* diamond-cubic Ge, interstitial titanium atom (Tiᵢ), at the measured lattice, charge +2, spin 1, about C3v symmetry, nucleus: Ge with 4 Ge at 2.44 to 2.45 Å, 6.19 Å from the atom with the most spin, mean of 6 alike: hybrid DFT (HSE06) (remark: the isotropic part lacks core polarization) ⁷³Ge isotropic HF parameter a -1.44 MHz, ⁷³Ge anisotropic hf coupling A_aniso (A∥ = A_iso + 2A_aniso) -0.07 MHz
* alpha-quartz GeO₂ (P3₁21, no. 152), substitutional hafnium on the germanium site adjacent to a germanium monovacancy (Hf_{Ge}–V_{Ge}), charge -1, spin 1/2, about C1 symmetry, nucleus: Ge with 4 O at 1.70 to 1.78 Å, 4.01 Å from the atom with the most spin: r²SCAN on HSE06 geometries (remark: the isotropic part lacks core polarization) ⁷³Ge isotropic HF parameter a -0.72 MHz, ⁷³Ge anisotropic hf coupling A_aniso (A∥ = A_iso + 2A_aniso) -0.20 MHz
* zinc-blende Si₀.₅Ge₀.₅ (F4̄3m, no. 216), substitutional iridium on the silicon site (Ir_{Si}), an ordered alloy, charge 0, spin 1/2, about C3v symmetry, nucleus: Ge with 4 Si at 2.40 Å, 5.99 Å from the atom with the most spin, mean of 3 alike: DD-PBE0 on HSE06 geometries (remark: the isotropic part lacks core polarization) ⁷³Ge isotropic HF parameter a -8.81 MHz, ⁷³Ge anisotropic hf coupling A_aniso (A∥ = A_iso + 2A_aniso) -1.34 MHz